Relaxed structures from a DFT study of NH2NH adsorbed on Rh(111) precovered with 2.5 Me-amd per nm²

They can include metastable forms and reference structures, such as a clean host or a free molecule. Learned potentials proposed many of the starting structures, and made any amorphous part.

A slab (C16H39N10Rh100), relaxed in rev-vdW-DF2 with the first 50 atoms held:
165
Lattice="13.4753 0 0 -6.7377 11.67 0 0 0 25" pbc="T T F"
Rh 0 1.556 6
Rh 2.695 1.556 6
Rh 5.39 1.556 6
Rh 8.085 1.556 6
Rh 10.78 1.556 6
Rh -1.347 3.89 6
Rh 1.348 3.89 6
Rh 4.043 3.89 6
Rh 6.738 3.89 6
Rh 9.433 3.89 6
Rh -2.695 6.224 6
Rh 0 6.224 6
Rh 2.695 6.224 6
Rh 5.39 6.224 6
Rh 8.085 6.224 6
Rh -4.043 8.558 6
Rh -1.347 8.558 6
Rh 1.348 8.558 6
Rh 4.043 8.558 6
Rh 6.738 8.558 6
Rh -5.39 10.892 6
Rh -2.695 10.892 6
Rh 0 10.892 6
Rh 2.695 10.892 6
Rh 5.39 10.892 6
Rh 1.348 0.778 8.2
Rh 4.043 0.778 8.2
Rh 6.738 0.778 8.2
Rh 9.433 0.778 8.2
Rh 12.128 0.778 8.2
Rh 0 3.112 8.2
Rh 2.695 3.112 8.2
Rh 5.39 3.112 8.2
Rh 8.085 3.112 8.2
Rh 10.78 3.112 8.2
Rh -1.347 5.446 8.2
Rh 1.348 5.446 8.2
Rh 4.043 5.446 8.2
Rh 6.738 5.446 8.2
Rh 9.433 5.446 8.2
Rh -2.695 7.78 8.2
Rh 0 7.78 8.2
Rh 2.695 7.78 8.2
Rh 5.39 7.78 8.2
Rh 8.085 7.78 8.2
Rh -4.043 10.114 8.2
Rh -1.347 10.114 8.2
Rh 1.348 10.114 8.2
Rh 4.043 10.114 8.2
Rh 6.738 10.114 8.2
Rh 1.349 2.334 10.34
Rh 8.087 4.665 10.338
Rh -4.039 7.006 10.344
Rh 5.396 9.337 10.344
Rh 2.7 -0.001 10.373
Rh 6.749 2.322 10.369
Rh 9.424 2.329 10.369
Rh -1.352 2.35 10.381
Rh 4.046 2.351 10.376
Rh -2.679 4.678 10.404
Rh 0 4.671 10.372
Rh 2.706 4.661 10.366
Rh 5.39 4.666 10.374
Rh -1.334 6.993 10.379
Rh 1.343 6.994 10.374
Rh 4.054 6.997 10.37
Rh 6.723 6.996 10.372
Rh -5.371 9.34 10.412
Rh -2.695 9.349 10.382
Rh -0.017 9.328 10.373
Rh 2.69 9.349 10.373
Rh -6.718 11.66 10.38
Rh -1.36 11.665 10.374
Rh 1.345 11.665 10.374
Rh 4.035 11.666 10.376
Rh 0.007 1.559 12.512
Rh 2.688 1.577 12.501
Rh 5.393 1.565 12.5
Rh 10.805 1.563 12.504
Rh 1.355 3.874 12.495
Rh 6.749 3.876 12.498
Rh 9.417 3.889 12.51
Rh 2.688 6.241 12.497
Rh 8.038 6.18 12.499
Rh 1.352 8.568 12.504
Rh 4.041 8.566 12.507
Rh 6.722 8.555 12.511
Rh -0.006 10.889 12.504
Rh 5.396 10.89 12.508
Rh 8.095 1.553 12.646
Rh -1.348 3.903 12.648
Rh 4.038 3.901 12.648
Rh -2.757 6.217 12.575
Rh 0.024 6.199 12.641
Rh -4.08 8.499 12.583
Rh -1.31 8.573 12.564
Rh -2.699 10.926 12.64
Rh 5.372 6.225 12.653
Rh -5.374 10.886 12.655
Rh 2.702 10.908 12.657
N -3.189 7.481 14.156
N -1.979 8.163 14.54
N 8.192 1.435 14.694
N -1.231 4.041 14.7
N 4.057 4.101 14.694
N 0.066 5.979 14.709
N 5.31 6.068 14.695
N -5.167 10.952 14.708
N -2.836 11.016 14.711
N 2.603 11.074 14.706
H 2.675 2.535 14.804
H 10.732 2.61 14.834
H 6.872 3.051 14.81
H 6.201 7.954 14.811
H 3.398 9.144 14.827
H 6.264 10.563 14.837
H 1.079 7.797 14.903
H -0.754 10.842 14.854
H -3.727 7.152 14.968
H -1.334 7.514 15.018
H -2.203 9.028 15.052
C 8.832 0.461 15.35
C -0.444 4.903 15.339
C 4.744 5.047 15.345
H 2.051 6.397 15.394
C 1.026 6.822 15.419
C -4.013 11.125 15.352
C -1.59 11.283 15.428
H 5.364 0.695 15.504
C 7.609 2.538 15.451
C 11.534 3.023 15.466
C 3.36 3.084 15.472
C 5.999 7.093 15.47
C 3.2 10.001 15.494
C 7.075 10.934 15.484
H 12.191 2.178 15.75
H 8.365 3.293 15.744
H 0.042 0.277 15.823
H 4.058 2.346 15.91
H 6.978 6.74 15.852
H 4.166 10.293 15.946
H 2.753 3.52 16.287
H 5.392 7.456 16.32
H 2.525 9.651 16.298
H 7.078 2.192 16.357
H 11.066 3.44 16.378
H 7.141 10.267 16.364
H -1.572 10.842 16.443
H 0.739 7.008 16.47
C -0.108 4.675 16.8
C -4.048 11.447 16.834
C 8.993 0.559 16.854
C 4.889 4.963 16.852
H 0.952 4.888 16.985
H 1.825 0.412 17.068
H -0.299 3.639 17.096
H 9.913 0.063 17.184
H 3.591 0.308 17.156
H 9.036 1.604 17.18
H 4.79 3.932 17.207
H 5.87 5.338 17.169
H 8.149 0.078 17.38
H 4.122 5.571 17.364
H -4.14 10.533 17.445
H -0.696 5.331 17.464

A slab (C16H39N10Rh100), relaxed in rev-vdW-DF2 with the first 50 atoms held:
165
Lattice="13.4753 0 0 -6.7377 11.67 0 0 0 25" pbc="T T F"
Rh 0 1.556 6
Rh 2.695 1.556 6
Rh 5.39 1.556 6
Rh 8.085 1.556 6
Rh 10.78 1.556 6
Rh -1.347 3.89 6
Rh 1.348 3.89 6
Rh 4.043 3.89 6
Rh 6.738 3.89 6
Rh 9.433 3.89 6
Rh -2.695 6.224 6
Rh 0 6.224 6
Rh 2.695 6.224 6
Rh 5.39 6.224 6
Rh 8.085 6.224 6
Rh -4.043 8.558 6
Rh -1.347 8.558 6
Rh 1.348 8.558 6
Rh 4.043 8.558 6
Rh 6.738 8.558 6
Rh -5.39 10.892 6
Rh -2.695 10.892 6
Rh 0 10.892 6
Rh 2.695 10.892 6
Rh 5.39 10.892 6
Rh 1.348 0.778 8.2
Rh 4.043 0.778 8.2
Rh 6.738 0.778 8.2
Rh 9.433 0.778 8.2
Rh 12.128 0.778 8.2
Rh 0 3.112 8.2
Rh 2.695 3.112 8.2
Rh 5.39 3.112 8.2
Rh 8.085 3.112 8.2
Rh 10.78 3.112 8.2
Rh -1.347 5.446 8.2
Rh 1.348 5.446 8.2
Rh 4.043 5.446 8.2
Rh 6.738 5.446 8.2
Rh 9.433 5.446 8.2
Rh -2.695 7.78 8.2
Rh 0 7.78 8.2
Rh 2.695 7.78 8.2
Rh 5.39 7.78 8.2
Rh 8.085 7.78 8.2
Rh -4.043 10.114 8.2
Rh -1.347 10.114 8.2
Rh 1.348 10.114 8.2
Rh 4.043 10.114 8.2
Rh 6.738 10.114 8.2
Rh 1.347 2.34 10.332
Rh -2.693 4.668 10.339
Rh 5.383 4.665 10.336
Rh 0.002 9.337 10.342
Rh 0.002 0.023 10.378
Rh 5.391 0 10.373
Rh 10.784 -0.001 10.377
Rh 4.051 2.323 10.386
Rh 6.732 2.322 10.375
Rh 9.443 2.329 10.373
Rh 12.117 2.325 10.39
Rh 0 4.679 10.383
Rh 2.676 4.671 10.406
Rh 8.08 4.683 10.372
Rh -1.334 6.997 10.377
Rh 1.348 7 10.372
Rh 4.024 6.994 10.377
Rh 6.734 7.003 10.375
Rh 9.419 6.999 10.376
Rh -2.699 9.347 10.378
Rh 2.7 9.349 10.373
Rh 5.402 9.333 10.376
Rh 8.073 9.336 10.366
Rh -4.029 11.666 10.387
Rh 1.361 11.662 10.368
Rh 2.717 1.538 12.538
Rh 8.074 1.572 12.501
Rh -1.39 3.911 12.498
Rh 4.068 3.901 12.504
Rh 6.729 3.894 12.504
Rh 9.423 3.9 12.502
Rh -2.696 6.225 12.507
Rh 5.373 6.213 12.502
Rh -4.021 8.564 12.505
Rh -1.337 8.559 12.508
Rh 1.347 8.575 12.503
Rh 4.041 8.557 12.505
Rh -5.396 10.872 12.505
Rh 0.013 10.878 12.499
Rh 5.409 10.892 12.508
Rh 0.011 1.557 12.606
Rh 5.4 1.552 12.649
Rh 1.341 3.847 12.573
Rh 2.687 6.212 12.646
Rh 6.742 8.55 12.647
Rh 2.694 10.895 12.644
Rh 10.756 1.553 12.66
Rh 0.005 6.23 12.657
Rh 8.081 6.236 12.654
Rh -2.683 10.883 12.65
N 0.893 2.607 14.181
N 2.11 1.92 14.541
N 5.389 1.347 14.699
N 10.606 1.399 14.706
N 0.21 6.249 14.704
N 2.544 6.214 14.696
N 7.967 6.386 14.7
N 6.819 8.417 14.695
N -2.58 11.036 14.701
N 2.733 11.032 14.691
H 11.39 3.329 14.823
H 8.743 4.45 14.812
H 4.607 5.878 14.784
H -1.865 6.064 14.828
H 1.469 9.365 14.772
H 5.523 10.054 14.802
H 6.189 3.267 14.88
H -3.987 9.501 14.867
H 2.779 2.533 15.028
H 0.385 2.955 15.005
H 1.932 1.049 15.06
C 4.918 0.267 15.333
C 1.381 6.306 15.349
C 7.448 7.434 15.349
C 10.078 0.352 15.351
C 6.171 2.323 15.45
C 11.157 2.489 15.499
C 8.554 5.304 15.484
C 3.787 6.18 15.459
C -1.015 6.298 15.49
C 6.213 9.499 15.461
C -3.185 9.956 15.473
C 2.112 9.953 15.451
H 7.225 2.002 15.578
H -2.463 9.151 15.709
H 6.964 10.226 15.832
H 9.524 5.587 15.937
H 4.056 7.173 15.869
H -1.203 7.303 15.916
H 2.862 9.256 15.874
H 12.094 2.199 16.019
H 10.444 2.861 16.259
H 7.876 4.956 16.285
H 3.754 5.446 16.286
H -1.016 5.561 16.317
H 5.624 9.126 16.32
H 1.469 10.329 16.268
H 5.735 2.538 16.444
H -3.637 10.317 16.417
C 5.272 0.051 16.793
C 10.17 0.296 16.863
C 1.374 6.488 16.854
C 7.58 7.51 16.857
H 6.278 0.432 17.004
H -1.483 10.655 17.045
H 11.104 0.747 17.217
H 2.328 6.879 17.219
H 8.503 7.024 17.195
H 0.583 7.189 17.153
H 7.6 8.549 17.202
H 3.396 10.935 17.229
H 9.339 0.85 17.333
H 1.178 5.535 17.375
H 6.736 7.005 17.358
H 4.573 0.567 17.473

A slab (C16H39N10Rh100), relaxed in rev-vdW-DF2 with the first 50 atoms held:
165
Lattice="13.4753 0 0 -6.7377 11.67 0 0 0 25" pbc="T T F"
Rh 0 1.556 6
Rh 2.695 1.556 6
Rh 5.39 1.556 6
Rh 8.085 1.556 6
Rh 10.78 1.556 6
Rh -1.347 3.89 6
Rh 1.348 3.89 6
Rh 4.043 3.89 6
Rh 6.738 3.89 6
Rh 9.433 3.89 6
Rh -2.695 6.224 6
Rh 0 6.224 6
Rh 2.695 6.224 6
Rh 5.39 6.224 6
Rh 8.085 6.224 6
Rh -4.043 8.558 6
Rh -1.347 8.558 6
Rh 1.348 8.558 6
Rh 4.043 8.558 6
Rh 6.738 8.558 6
Rh -5.39 10.892 6
Rh -2.695 10.892 6
Rh 0 10.892 6
Rh 2.695 10.892 6
Rh 5.39 10.892 6
Rh 1.348 0.778 8.2
Rh 4.043 0.778 8.2
Rh 6.738 0.778 8.2
Rh 9.433 0.778 8.2
Rh 12.128 0.778 8.2
Rh 0 3.112 8.2
Rh 2.695 3.112 8.2
Rh 5.39 3.112 8.2
Rh 8.085 3.112 8.2
Rh 10.78 3.112 8.2
Rh -1.347 5.446 8.2
Rh 1.348 5.446 8.2
Rh 4.043 5.446 8.2
Rh 6.738 5.446 8.2
Rh 9.433 5.446 8.2
Rh -2.695 7.78 8.2
Rh 0 7.78 8.2
Rh 2.695 7.78 8.2
Rh 5.39 7.78 8.2
Rh 8.085 7.78 8.2
Rh -4.043 10.114 8.2
Rh -1.347 10.114 8.2
Rh 1.348 10.114 8.2
Rh 4.043 10.114 8.2
Rh 6.738 10.114 8.2
Rh 1.346 2.334 10.334
Rh 12.126 2.33 10.349
Rh -2.695 9.338 10.341
Rh 2.698 9.335 10.345
Rh -0.001 0.014 10.411
Rh 2.683 0.006 10.398
Rh 8.089 0 10.375
Rh 4.038 2.337 10.401
Rh 6.752 2.326 10.367
Rh 9.418 2.328 10.376
Rh -2.697 4.681 10.364
Rh 0.005 4.666 10.351
Rh 2.682 4.659 10.413
Rh 5.373 4.653 10.365
Rh 8.082 4.685 10.37
Rh -4.043 7.005 10.369
Rh -1.359 6.998 10.378
Rh 1.356 6.993 10.375
Rh 4.03 6.992 10.375
Rh 6.747 6.998 10.369
Rh 0.003 9.349 10.383
Rh 5.391 9.348 10.375
Rh -5.39 9.354 10.366
Rh -1.337 11.665 10.373
Rh 4.055 11.663 10.372
Rh 5.389 1.56 12.503
Rh 10.78 1.559 12.506
Rh -1.386 3.9 12.488
Rh 6.747 3.891 12.498
Rh 9.432 3.87 12.502
Rh -0.008 6.232 12.504
Rh 5.412 6.238 12.495
Rh 6.734 8.535 12.498
Rh -4.027 8.569 12.496
Rh -1.347 8.559 12.515
Rh 1.357 8.556 12.51
Rh 4.042 8.556 12.52
Rh -2.684 10.878 12.507
Rh 2.712 10.87 12.499
Rh 2.723 1.536 12.568
Rh 8.088 1.55 12.646
Rh -0.011 1.593 12.578
Rh 1.311 3.875 12.58
Rh 4.074 3.916 12.643
Rh -2.7 6.223 12.647
Rh 8.1 6.223 12.643
Rh -5.397 10.846 12.643
Rh 2.703 6.21 12.658
Rh 0.009 10.895 12.664
Rh 5.407 10.888 12.651
N 0.83 2.622 14.164
N 2.031 1.917 14.543
N 8.035 1.417 14.692
N 4.082 4.089 14.714
N 2.816 6.047 14.711
N -2.876 6.177 14.693
N 8.27 6.275 14.688
N -5.566 10.72 14.714
N 5.582 10.863 14.705
N 0.1 11.084 14.71
H 8.783 3.367 14.804
H -0.829 5.773 14.798
H 6.197 6.05 14.801
H 1.375 7.549 14.842
H -1.194 9.449 14.84
H 3.582 11.441 14.839
H 5.06 2.243 14.856
H -3.485 10.768 14.899
H 1.794 1.035 15.026
H 2.673 2.545 15.048
H 0.28 2.921 14.98
C 9.437 6.295 15.342
C 6.724 10.626 15.346
C 7.511 0.378 15.35
C 8.701 2.473 15.446
C 4.972 3.181 15.435
C 3.562 5.152 15.356
H -4.198 9.232 15.424
C -4.351 10.33 15.426
H 5.997 3.586 15.533
C -1.648 6.078 15.472
C 7.033 6.359 15.453
C 2.141 7.084 15.483
C -0.54 10.04 15.503
C 4.344 10.957 15.471
H 9.731 2.192 15.742
H 6.811 7.393 15.785
H 2.834 7.889 15.798
H 3.948 9.962 15.752
H -1.354 7.046 15.922
H 0.193 9.34 15.948
H 8.135 2.767 16.35
H -1.722 5.32 16.274
H 7.038 5.692 16.334
H -1.168 10.457 16.313
H 4.595 2.92 16.443
H 1.633 6.676 16.377
H 4.466 11.569 16.384
H -4.331 10.692 16.471
C 3.825 5.347 16.837
C 9.444 6.448 16.85
C 6.696 10.239 16.813
C 7.683 0.284 16.853
H 7.439 9.458 17.019
H 4.78 4.901 17.135
H 3.86 6.415 17.085
H 5.713 9.852 17.102
H 8.608 0.774 17.177
H -3.122 6.955 17.191
H 8.582 7.031 17.195
H 0.985 10.909 17.18
H 6.844 0.767 17.385
H 9.402 5.465 17.351
H 3.032 4.891 17.454
H 6.928 11.096 17.468

A slab (C16H39N10Rh100), relaxed in rev-vdW-DF2 with the first 50 atoms held:
165
Lattice="13.4753 0 0 -6.7377 11.67 0 0 0 25" pbc="T T F"
Rh 0 1.556 6
Rh 2.695 1.556 6
Rh 5.39 1.556 6
Rh 8.085 1.556 6
Rh 10.78 1.556 6
Rh -1.347 3.89 6
Rh 1.348 3.89 6
Rh 4.043 3.89 6
Rh 6.738 3.89 6
Rh 9.433 3.89 6
Rh -2.695 6.224 6
Rh 0 6.224 6
Rh 2.695 6.224 6
Rh 5.39 6.224 6
Rh 8.085 6.224 6
Rh -4.043 8.558 6
Rh -1.347 8.558 6
Rh 1.348 8.558 6
Rh 4.043 8.558 6
Rh 6.738 8.558 6
Rh -5.39 10.892 6
Rh -2.695 10.892 6
Rh 0 10.892 6
Rh 2.695 10.892 6
Rh 5.39 10.892 6
Rh 1.348 0.778 8.2
Rh 4.043 0.778 8.2
Rh 6.738 0.778 8.2
Rh 9.433 0.778 8.2
Rh 12.128 0.778 8.2
Rh 0 3.112 8.2
Rh 2.695 3.112 8.2
Rh 5.39 3.112 8.2
Rh 8.085 3.112 8.2
Rh 10.78 3.112 8.2
Rh -1.347 5.446 8.2
Rh 1.348 5.446 8.2
Rh 4.043 5.446 8.2
Rh 6.738 5.446 8.2
Rh 9.433 5.446 8.2
Rh -2.695 7.78 8.2
Rh 0 7.78 8.2
Rh 2.695 7.78 8.2
Rh 5.39 7.78 8.2
Rh 8.085 7.78 8.2
Rh -4.043 10.114 8.2
Rh -1.347 10.114 8.2
Rh 1.348 10.114 8.2
Rh 4.043 10.114 8.2
Rh 6.738 10.114 8.2
Rh 1.349 2.335 10.34
Rh 8.089 4.665 10.34
Rh -0.005 9.332 10.338
Rh 5.397 9.337 10.345
Rh -1.352 2.349 10.38
Rh 4.046 2.345 10.372
Rh 6.749 2.321 10.37
Rh 9.424 2.328 10.37
Rh -2.683 4.671 10.398
Rh -0.002 4.671 10.372
Rh 2.707 4.66 10.368
Rh 5.391 4.664 10.374
Rh -4.048 7.01 10.355
Rh -1.343 6.994 10.387
Rh 1.341 6.991 10.376
Rh 4.054 6.996 10.372
Rh 6.722 6.997 10.375
Rh -5.378 9.339 10.407
Rh -2.707 9.339 10.397
Rh 2.694 9.349 10.374
Rh -6.722 11.662 10.376
Rh -4.041 11.666 10.375
Rh -1.36 11.662 10.37
Rh 1.348 11.669 10.374
Rh 4.036 11.665 10.377
Rh 0.01 1.558 12.504
Rh 2.692 1.58 12.504
Rh 5.392 1.553 12.498
Rh 10.805 1.565 12.506
Rh 1.358 3.879 12.498
Rh 6.755 3.877 12.499
Rh 9.42 3.883 12.514
Rh 2.684 6.24 12.501
Rh 8.058 6.193 12.492
Rh -1.314 8.578 12.498
Rh 1.345 8.564 12.504
Rh 4.044 8.564 12.506
Rh 6.728 8.555 12.514
Rh -0.009 10.883 12.501
Rh 5.399 10.889 12.508
Rh 8.097 1.547 12.646
Rh 4.042 3.895 12.64
Rh -2.726 6.226 12.571
Rh 0.009 6.222 12.646
Rh -2.697 10.896 12.633
Rh -1.338 3.892 12.651
Rh 5.375 6.219 12.661
Rh -4.033 8.504 12.652
Rh -5.373 10.894 12.651
Rh 2.702 10.902 12.652
N -3.018 6.721 14.588
N -3.846 7.901 14.625
N 8.17 1.403 14.692
N -1.196 4.027 14.702
N 4.098 4.019 14.686
N 0.023 6.016 14.704
N 5.255 6.045 14.704
N -5.164 10.974 14.69
N -2.833 10.953 14.672
N 2.605 11.056 14.697
H 2.787 2.39 14.784
H 6.847 3.016 14.799
H 8.685 7.545 14.85
H 6.032 7.977 14.835
H 3.407 9.129 14.81
H -0.753 11.146 14.795
H 6.255 11.318 14.814
H 10.855 2.511 14.881
H 0.866 7.916 14.9
H -2.079 6.926 14.955
H 10.046 5.914 15.076
C 8.812 0.428 15.346
C -0.414 4.91 15.329
C 4.737 4.99 15.345
C -3.993 10.873 15.33
C 3.494 2.927 15.441
C 0.866 6.953 15.44
C -1.595 10.813 15.425
C 7.537 2.467 15.462
C 11.681 2.941 15.472
H 1.92 6.612 15.494
C 5.849 7.114 15.496
C 3.216 9.985 15.479
C 7.085 11.02 15.478
H -1.075 2.122 15.671
H -1.402 9.758 15.709
H 4.246 2.187 15.779
H 8.271 3.203 15.849
H 6.823 6.819 15.938
H 6.824 10.036 15.913
H 4.188 10.283 15.916
H 0.405 0.094 16.294
H 6.944 2.074 16.308
H 2.921 3.287 16.315
H 5.184 7.453 16.312
H 2.552 9.633 16.291
H -1.59 11.434 16.34
H 11.263 3.293 16.434
H 0.493 7.141 16.464
C -0.004 4.662 16.768
C -3.968 10.667 16.829
C 8.944 0.505 16.854
C 4.885 4.897 16.851
H 1.026 5.004 16.933
H -0.048 3.595 17.01
H -3.188 9.943 17.094
H 9.875 0.035 17.191
H 8.947 1.545 17.199
H 4.88 3.855 17.187
H 5.826 5.354 17.182
H -4.921 10.28 17.2
H 4.064 5.422 17.369
H -3.751 11.609 17.362
H 1.371 11.657 17.355
H -0.65 5.199 17.483
